| formula | space group | system | method | remark | result |
|---|---|---|---|---|---|
| MgZn7Se8 | F-43m | Sn on Se's site, an ordered alloy, on the 16e site with 4 Zn neighbours at a mean 2.47 Å | DD-RSH-CAM | - | nearest-neighbour Sn–Se distance, charge state +4 2.74 Å; off-center displacement of Sn (charge state +4) 1.74 Å; nearest-neighbour Sn–Zn distance, charge state +1 2.79 Å; off-center displacement of Sn (charge state +1) 0.01 Å; nearest-neighbour Sn–Zn distance, charge state 0 2.56 Å; off-center displacement of Sn (charge state 0) 0.09 Å |
| α-cristobalite SiO2(101) at a hydroxyl coverage of 4.9 nm⁻² (one OH per silanol Si) | - | reaction O-SiH3* + HCOOH → O-SiH2(O2CH)* + H2 (co-reactant's ligand exchange; following O-H* + SiH3(NiPr2) → O-SiH3* + HNiPr2; the grafted Si is bonded to one O of the surface), 1.63 nm² cell | r²SCAN+rVV10 | this method missed its lab check on barriers | transition-state energy above the adsorbed reactants 1.17 eV; energy of the transition state with respect to the infinitely separated reactants 0.40 eV; backward activation energy from the adsorbed product complex 1.35 eV |
| bare amorphous InGaZnO4 | - | C atom (in C4H12HfN2; bonded to 3 H and N; one of 4 alike) of the adsorbed product of the step Hf(NMe2)3* → Hf(NMe2)2* + NMe2* (earlier: Hf(NMe2)4 dissociates at its bond to NMe2), coverage 0.86 per nm² | HSE06 ΔSCF on r²SCAN+rVV10 geometries | its lab check passed, but had no case like this; one small patch, and a learned potential made the glass; the product may have lower forms | C 1s binding energy (referenced to the vacuum level of the adsorbate-free surface, calibrated to one measured line) 291.15 eV |
| reaction of H3PO4 with GaCl2(H2O)–SbH2 (model compound for GaSb) that cleaves the Ga–Sb linkage in aqueous solution | - | 3 further explicit waters, etchant at 1 mol/L, a path on which the metal first binds the new group | ωB97M-V/SMD//B3LYP-D4 | this method missed its lab check; the metal has fewer neighbors than in many solids, so may react far more easily than its film; the metal may hold too few waters; ωB97M-V's barriers on metals are below measured ones | activation free energy at 25 °C (largest rise from the reactants or any earlier minimum) 84.4 kJ/mol; per-bond log10 TST rate (rate in s⁻¹) for 1 M etchant at T = 25 °C -2.0 |
| amorphous 4:1:1 indium-gallium-zinc oxide | - | O atom (bonded to 3 In at 2.05 to 2.06 Å), defect-free, quenched sample 5 | LAK on r²SCAN geometries | such values missed their lab check; a learned potential made the glass | ¹⁷O C_Q 4.79 MHz |
| bare Rh(111) | - | C atom (bonded to H, 2 C and Ru, and to Rh of the surface) of intact adsorbed Ru(EtCp)2, coverage 1.01 per nm² | r²SCAN on r²SCAN+rVV10 geometries | partly dissociated, with a bond stretched by over 18% | Bader charge on C in the core-hole state, including the charge of the hole -1.08 e; number of electrons gained by the adsorbate on core-hole formation from Bader analysis, which overestimates the charge transfer 0.96 |
| titanium(III) nitride (TiN) | Fm-3m, no. 225 | ordered B-for-N substitution (1 per 8 N sites), neutral Ti8N7B cell of symmetry Fm-3m, in tension along [100], other stresses relaxed | DFT (r2SCAN) | - | true stress σ at a tensile strain of 1% 4.92 GPa; true stress σ at a tensile strain of 2.5% 11.3 GPa; true stress σ at a tensile strain of 5% 19.7 GPa; true stress σ at a tensile strain of 7.5% 25.5 GPa; true stress σ at a tensile strain of 10% 29.0 GPa; true stress σ at a tensile strain of 12.5% 30.5 GPa |
| the gas-phase dissociation NbCl4(OiPr) → NbCl3(OiPr) + Cl | - | - | ωB97M-V//ωB97X-D3(BJ) | not checked against measurements | bond dissociation energy (BDE) at 0 K 3.05 eV |
| perovskite BaTiO3 with 1 C for Ti in 8 formula units | - | stress-free, space group R3m, pseudocubic axes a ≤ b ≤ c | DFT-PBEsol | not checked against measurements; functionals give different forms of the perovskite cell; includes local shifts around the defects | average polar displacement of Ti along a 0.119 Å; mean polar displacement Δ_Ti along b 0.119 Å; average polar displacement of Ti along c 0.119 Å |
| rutile germanium(IV) oxide | - | point defect Fe_Ge, charge +1, spin 3/2, about D2h symmetry, nucleus: Ge with 6 O at 1.86 to 1.90 Å, 2.89 Å from the atom with the most spin, mean of 2 alike | PBEsol on HSE06 geometries | not a gapped ground state in this method | ⁷³Ge quadrupolar coupling constant 15.0 MHz; net unpaired spin inside the atomic Voronoi polyhedron 0.004 electrons |
| hydroxylated (111) surface of bixbyite-type In2O3, bearing 3.4 bridging OH groups per square nanometre | - | reaction O-SnBr3* + H2O → O-SnBr2(OH)* + HBr (co-reactant's ligand exchange; following O-H* + SnBr4 → O-SnBr3* + HBr; the grafted Sn is bonded to one O and one OH of the surface), 1.78 nm² cell | transition-state theory on RPBE//r²SCAN+rVV10 | r2SCAN+rVV10 missed its lab check on barriers; a higher saddle may lie on the way; a lower path may exist; the barrier may be largely the molecule's release from another site | base-10 logarithm of the per-site rate (s⁻¹, per free site) of barrier crossing from the gas at 1 Torr and 200 °C -5.8; base-10 logarithm of the per-site rate (s⁻¹, per free site) of barrier crossing from the gas at 1 Torr and 300 °C -4.3; base-10 logarithm of the per-site rate (s⁻¹, per free site) of barrier crossing from the gas at 1 Torr and 400 °C -3.1; log10 k (s⁻¹) for barrier crossing from the adsorbed state, 100 °C -2.4; log10 k (s⁻¹) for barrier crossing from the adsorbed state, 200 °C 1.0; log10 k (s⁻¹) for barrier crossing from the adsorbed state, 300 °C 3.3 |
| gaseous Ru(OH)F4 | - | - | ωB97M-V//ωB97X-D3(BJ) | - | ΔE(doublet − quartet) 15.6 kJ/mol |